First-principles data

Crystal & Space group & System & Theory & Remark & Result \\
\hline
freestanding (111)-oriented monoclinic ZrO₂ (P21/c) thin film with a thickness of 6 cation layers & - & bare slab, 2 La_Zr + 1 V_O per 49 Å² cell, La in the 2nd cation layer & one-shot HSE06 on r2SCAN+rVV10 orbitals and geometries & not checked against measurements & solution energy E_sol of La from hexagonal La₂O₃, with release of monoclinic ZrO₂ 0.039 eV per La \\
dimerized Si(100)-(2×1) slab with one Si–NH₂ and one Si–H bond per dimer (all Si–NH₂ on the same side of the row) & - & band of the rock of NH2 bonded to Si (2 modes per cell) at the reacting site after the step N-H* + SiMe3(NMe2) → N-SiMe3* + HNMe2, lateral cell size 1.2 nm² & rev-vdW-DF2 & the product may have lower forms & ω_harm (intensity-weighted mean) 852 cm-1 \\
a shorted capacitor of polar (Pca21) Hf0.5Zr0.5O2 (001) between Si-ended CoSi2(001) electrodes & - & 8 cation planes thick, ordered alloy, fluorite-type CoSi2 strained to fit the film, abrupt single-domain model, polarization counted from cubic fluorite, with 1/2 O removed and 1/2 F added for each outermost cation at its top interface, polarized toward the top interface & PBEsol with a finer k-mesh on r2SCAN+rVV10 geometries & not checked against measurements; the electrode is strained by up to 5.1%; includes any change in the interface's reconstruction & energy change from the stoichiometric interface (relative to O2 and F2 at 0 K, uncorrected) 0.41 eV per O replaced \\
clean Pd(111) & - & ordered monolayer of the thiol C8H18S (R-SH → RS* + ½ H2, R = octyl), molecular coverage 3.81 nm⁻², 1 per periodic cell & rev-vdW-DF2 & not checked against measurements; r2SCAN+rVV10's magnetism here may be an artefact & SAM formation energy per molecule vs the unfunctionalized surface and gas-phase precursor (negative if exothermic) -2.27 eV; area-normalised energy of reaction between the uncoated substrate and the vapour (negative when exothermic) -8.7 eV/nm²; work function Φ of the uncoated substrate 5.62 eV \\
solid-state Sc(C₁₇H₂₉)(C₈H₈) & - & molecular crystal, SG P21/c, 4 f.u./primitive cell, hypothetical packing modeled on the Y analog & PBE0-D4//rev-vdW-DF2 & the same calculation in rev-vdW-DF2 missed its lab check on differences between like compounds & sublimation energy excluding zero-point and thermal contributions 105.9 kJ/mol; sublimation enthalpy at 298 K from the static energy with a −2RT correction 101.0 kJ/mol; D4 London dispersion contribution to the sublimation energy (no vibrations) 130.6 kJ/mol \\
diffusion of the pair of substitutional P and a vacancy on Si sites along the (114)[1-10] symmetric tilt grain boundary in C11b WSi2 & - & - & r2SCAN meta-GGA & not checked against measurements & energy barrier to migration along [11̄0] 1.35 eV; energy barrier to migration along [221̄] 2.56 eV; migration barrier along the easiest direction, referenced to bulk 0.37 eV; migration barrier in the easiest direction minus the bulk's, plus the segregation energy -1.31 eV \\
Si–Si oxidation reaction between the HO₂⁻ anion and the Si(SiH₃)F₂–SiH₃ molecular cluster model of silicon in water & - & with 2 extra water molecules treated explicitly, 1 mol L⁻¹ etchant, oxidation via a multistep mechanism & LC-ωPBE-D3(BJ)/SMD//B3LYP-D4 & this method missed its lab check; in ωB97M-V/SMD it lies below a neighboring minimum, so is no barrier from that side & G_rel of the 1st TS (forming Si–O bond, 25 °C, zero at separated reactants) 28.3 kJ/mol \\
gaseous HfH(NMe2) & - & name: (dimethylamido)hydridohafnium & binary-encounter-Bethe (BEB) theory on G0W0 levels//ωB97X-D3(BJ) & not checked against measurements; the spin-orbit correction may lower a closed shell slightly too much & maximum of the total ionization cross section σ_ion(E) for electron collisions 15.4 Å²; electron energy at the ionization cross section maximum 62 eV \\
wurtzite BeO & P63mc & F on O's site next to Li on Be's site, in its lowest form at each charge & HSE06 hybrid DFT & the pair may not be bound; not checked against measurements & ΔE_form at ε_vol = -1.5% (hydrostatic), q = -2, E_F at VBM 315 meV; ΔE_form at ε_vol = +1.5% (hydrostatic), q = -2, E_F at VBM -316 meV; change in defect formation energy at -2% biaxial strain in the (001) plane for charge state -2, with the Fermi level at the VBM 384 meV; change in defect formation energy at +2% biaxial strain in the (001) plane for charge state -2, with the Fermi level at the VBM -795 meV; change in defect formation energy at -1% strain under uniaxial stress along [100] for charge state -2, most favorable orientation, Fermi level at the VBM 59 meV; change in defect formation energy at +1% strain under uniaxial stress along [100] for charge state -2, most favorable orientation, Fermi level at the VBM -169 meV \\
O/Nb(110) with 26.1 O atoms nm⁻² adsorbed on the originally clean surface & - & removal of one surface atom as Nb(g), lateral cell area of 0.92 nm² & rev-vdW-DF2//r2SCAN+rVV10 & not checked against measurements; a rebuilt layer, which a real surface needn't reach; an upper bound & lowest removal energy found among the sites, with any ligands supplied by the surface 9.40 eV \\
fragmentation of surface-bound Al(CH₃)₂Cl into Al(CH₃)Cl and CH₃ adsorbates on Al-terminated Al₃Ta(110) after preadsorption of 15.1 × 10¹⁴ F atoms/cm² & - & simulation cell of 1.4 nm² in the surface plane & r2SCAN+rVV10//rev-vdW-DF2 & the same calculation in rev-vdW-DF2 missed its lab check on clean surfaces' barriers; the surface itself rearranges; the layer rearranges into a lower form than its reference; the layer has a lower arrangement that the search missed; the saddle has no imaginary mode on a rigid slab; counts from the reactant's rearranged layer; the search may have missed a lower arrangement of the layer; may include a further rebuilding of the surface & E_a from the adsorbed reactant 1.90 eV \\
OH-terminated α-cristobalite SiO₂(101), 4.9 single SiOH/nm² & - & reaction O-Co(C5H5)* + HCOOH → O-Co(O2CH)* + CpH (co-reactant's ligand exchange; following O-H* + CoCp2 → O-Co(C5H5)* + CpH; the grafted Co is bonded to one O and one OH of the surface), 1.63 nm² slab cell & r2SCAN+rVV10 & not checked against measurements; its electronic state is in doubt; the reference surface isn't in its lowest form & E_ads of the unreacted molecule (negative = bound) -1.08 eV; E_rxn (separated products vs. separated reactants) -0.07 eV; best-site reaction energy including product desorption, from separated reactants to separated products (best of the sites found) -0.18 eV; pre-desorption reaction energy, from separated reactants to adsorbed products -0.49 eV \\